Calculated properties

When SrInBi (space group P4/nmm, #129) is calculated with r²SCAN, the calculated band gap is 0.0 eV. As measured, La3AgGeS7 (P63) has a band gap of 2.5 eV (hexagonal). We ran HSE06 on La3AgGeS7 (space group P63) and found that its calculated band gap is 2.8 eV. We ran HSE06 on In5Se5Br (space group Pmn21, #31) and found that its calculated band gap is 1.2 eV. We ran HSE06 on Au4GeO4 (space group P42/n, #86) and found that its calculated band gap is 1.3 eV.